{"compound": "Mg4Pt3AuSb4", "space_group": "P-43m", "method": "PBEsol", "remark": "doubtful", "DOS near EF (about ±0.4 eV) [states/eV per atom]": 0.303, "formation energy referenced to the F-43m phases of MgPtSb and MgAuSb [meV atom⁻¹]": -24.30}
{"compound": "RuCu2", "space_group": "Cmcm", "method": "r²SCAN", "DOS near EF (about ±0.4 eV) [states/eV per atom]": 0.943, "Drude ħω_p (rms average over x, y and z) [eV]": 3.955, "orientation-averaged ρλ product [10⁻¹⁶ Ω m²]": 9.708}
{"compound": "WIn2SbO8", "space_group": "Cmmm", "method": "MS1", "DOS near EF (about ±0.4 eV) [states/eV per atom]": 0.111}
{"compound": "ordered Hf0.75Zr1.25S", "space_group": "Cm", "method": "optB88-vdW", "DOS near EF (about ±0.4 eV) [states/eV per atom]": 0.431}
{"compound": "Ta4WRu", "space_group": "P4/mmm", "method": "PBEsol", "DOS near EF (about ±0.4 eV) [states/eV per atom]": 0.571}
{"compound": "SrNbO2", "space_group": "R-3m", "method": "PBEsol", "DOS near EF (about ±0.4 eV) [states/eV per atom]": 0.445, "Hill shear modulus [GPa]": 65.89, "VRH Young's modulus [GPa]": 175.2, "maximum phonon frequency at Γ (simulation cell) [1/cm]": 457.5, "Poisson's ratio (Voigt–Reuss–Hill average)": 0.330, "speed of sound (longitudinal, polycrystalline) [km/s]": 6.116}
{"compound": "Y2FeZnC", "space_group": "P4/mmm", "method": "GAM", "DOS near EF (about ±0.4 eV) [states/eV per atom]": 0.555}
{"compound": "WPt2Co", "space_group": "Cmmm", "method": "r²SCAN", "DOS near EF (about ±0.4 eV) [states/eV per atom]": 0.619, "degree of spin polarisation around EF [%]": -37.73, "maximum phonon frequency at Γ (simulation cell) [1/cm]": 232.4, "maximum spin magnetic moment on a single atom [Bohr magnetons]": 2.208}
{"compound": "BaAgO2", "space_group": "Cmmm", "method": "r²SCAN", "DOS near EF (about ±0.4 eV) [states/eV per atom]": 0.172, "maximum phonon frequency at Γ (simulation cell) [1/cm]": 483.4}
{"compound": "Ga2BNAs2", "space_group": "Cm", "method": "WC", "DOS near EF (about ±0.4 eV) [states/eV per atom]": 0.096}
{"compound": "Co2NiSi3P6", "space_group": "C2", "method": "PBEsol", "DOS near EF (about ±0.4 eV) [states/eV per atom]": 0.472, "Hill shear modulus [GPa]": 36.09, "VRH Young's modulus [GPa]": 98.43, "maximum phonon frequency at Γ (simulation cell) [1/cm]": 520.3, "formation energy referenced to the P-4m2 phases of NiSiP2 and CoSiP2 [meV atom⁻¹]": 2.305, "Poisson's ratio (Voigt–Reuss–Hill average)": 0.364}
{"compound": "LaYC4", "space_group": "Cmmm", "method": "vdW-DF2", "DOS near EF (about ±0.4 eV) [states/eV per atom]": 0.321}